Calculated properties

At the DFT-r2SCAN level, Ni2CuAl (space group P4/mmm) shows an unscreened plasma energy ħω_pl of 4.1 eV, a root-mean-square Fermi velocity of 0.58 ×10⁶ m/s, a logarithmic average phonon frequency ω$_{log}$ of 20 meV, an α²F(ω)/ω-weighted RMS phonon energy of 24 meV, a λ⟨(ħω)²⟩ of 64 meV² and a phonon energy at which the cumulative electron-phonon coupling λ(ω) reaches half its total of 20 meV.

According to DFT-r2SCAN, YPtIn (space group P$\bar{6}$2m) has an unscreened plasma energy ħω_pl of 4.0 eV, a root-mean-square Fermi velocity of 0.38 ×10⁶ m/s, a N(E$_F$) for both spins of 0.89 per eV per atom, a dimensionless electron–phonon coupling (EPC) strength λ of 0.66, a transport electron-phonon coupling constant of 0.62 and a phonon energy at which the cumulative transport electron-phonon coupling reaches half its total of 13 meV.